DFT results

Compound	Case	Functional	Zinc-67 nuclear quadrupole coupling constant (NQCC) [MHz]	net unpaired spin inside the atomic Voronoi polyhedron [electrons]
B4 zinc oxide	In incorporated on the Zn sublattice paired with N incorporated on the O sublattice, charge +1, spin 1/2, about C1 symmetry, nucleus: Zn with 3 O at 1.95 to 1.99 Å and 1 N at 1.99 Å, 1.99 Å from the atom with the most spin	r2SCAN on HSE06 geometries	-9.20	0.031